First-principles data

Formula & Space group & Case & Theory & Remark & Result \\
\hline
Mo3W2Ru & P4/mmm & on the lattice of Ta3W2Ru & r2SCAN & - & out-of-plane (c-axis) ρλ product 11.92 10⁻¹⁶ Ω m² \\
tetragonal ordered Mg$_{0.5}$Zn$_{0.5}$Hf & P4mm, tetragonal & - & PBEsol & doubtful: two programs disagree under PBEsol & out-of-plane (c-axis) ρλ product 22.20 10⁻¹⁶ Ω m² \\
tetragonal Mg2 Pd3 Sc1 & P4/mmm, tetragonal & - & PBEsol & - & out-of-plane (c-axis) ρλ product 7.767 10⁻¹⁶ Ω m² \\
LaNi2As2 & P-3m1 & on the lattice of SrNi2As2 & PBEsol & - & out-of-plane (c-axis) ρλ product 15.32 10⁻¹⁶ Ω m² \\
V3AuCu & I4mm & - & r2SCAN & doubtful & out-of-plane (c-axis) ρλ product 16.86 10⁻¹⁶ Ω m² \\
rhombohedral Ba1 Cu1 Ge2 & R$\bar{3}$m, rhombohedral & - & r2SCAN & - & out-of-plane (c-axis) ρλ product 27.65 10⁻¹⁶ Ω m² \\
trigonal Ga1 Zn5 & P$\bar{3}$m1, trigonal & - & PBEsol & - & out-of-plane (c-axis) ρλ product 7.505 10⁻¹⁶ Ω m² \\
trigonal As2 Ca1 La1 Pd2 & P$\bar{3}$m1, trigonal & - & PBEsol & - & out-of-plane (c-axis) ρλ product 492.7 10⁻¹⁶ Ω m²; Poisson's ratio (Hill) 0.318; longitudinal sound velocity v$_{l}$ (polycrystalline) 4.351 km s⁻¹; transverse wave speed c$_{T}$ in a polycrystalline solid 2.249 km s⁻¹; elastic Debye temperature θ$_{D}$ 270.9 K \\
hcp Zr & - & - & r2SCAN & - & out-of-plane (c-axis) ρλ product 11.90 10⁻¹⁶ Ω m² \\
tetragonal Ge1 Sn1 Sr1 Zn2 & I4mm, tetragonal & using the SrZn$_{2}$GaGe cell parameters & r2SCAN & - & out-of-plane (c-axis) ρλ product 31.84 10⁻¹⁶ Ω m² \\
ScZrRuCu & P4mm & - & r²SCAN+rVV10 & - & out-of-plane (c-axis) ρλ product 9.224 10⁻¹⁶ Ω m² \\
tetragonal Cu1 Ge2 La1 Ni1 & I$\bar{4}$m2, tetragonal & using the LaCuAuGe$_{2}$ cell parameters & PBEsol & - & out-of-plane (c-axis) ρλ product 10.53 10⁻¹⁶ Ω m² \\
tetragonal Au5 Sc1 & P4/mmm, tetragonal & - & r2SCAN & - & out-of-plane (c-axis) ρλ product 13.81 10⁻¹⁶ Ω m² \\
tetragonal Al3 Ir2 Mg1 & P4/mmm, tetragonal & - & PBEsol & - & out-of-plane (c-axis) ρλ product 11.20 10⁻¹⁶ Ω m² \\
rhombohedral Ca2 Ga3 Mg1 & R$\bar{3}$m, rhombohedral & using the Ca$_{2}$MgAl$_{3}$ cell parameters & PBEsol & - & out-of-plane (c-axis) ρλ product 14.87 10⁻¹⁶ Ω m² \\
V & Im-3m & -1.5% uniaxial strain along [111] & TASK & - & out-of-plane (c-axis) ρλ product 3.595 10⁻¹⁶ Ω m² \\
tetragonal Au1 Nb2 & I4/mcm, tetragonal & - & r2SCAN & - & out-of-plane (c-axis) ρλ product 11.63 10⁻¹⁶ Ω m² \\
hexagonal As1 Ir1 Sr1 & P6$_{3}$/mmc, hexagonal & - & r2SCAN & - & out-of-plane (c-axis) ρλ product 60.31 10⁻¹⁶ Ω m² \\
hexagonal Ir3 La1 Pt2 & P6/mmm, hexagonal & - & r2SCAN & - & out-of-plane (c-axis) ρλ product 9.790 10⁻¹⁶ Ω m² \\
hexagonal Cu1 Sn1 Zr1 & P6$_{3}$mc, hexagonal & - & r2SCAN & - & out-of-plane (c-axis) ρλ product 11.55 10⁻¹⁶ Ω m² \\
CaCu2Au3 & P6/mmm & - & r2SCAN & - & out-of-plane (c-axis) ρλ product 8.959 10⁻¹⁶ Ω m² \\
AuIn2Sn2Sb & R-3m & - & r2SCAN & - & out-of-plane (c-axis) ρλ product 12.44 10⁻¹⁶ Ω m² \\
NbRuCu & P63/mmc & on the lattice of NbRuIr & PBEsol & - & out-of-plane (c-axis) ρλ product 12.37 10⁻¹⁶ Ω m² \\
tetragonal B2 Hf1 Ni2 & I4/mmm, tetragonal & - & r2SCAN & - & out-of-plane (c-axis) ρλ product 6.779 10⁻¹⁶ Ω m² \\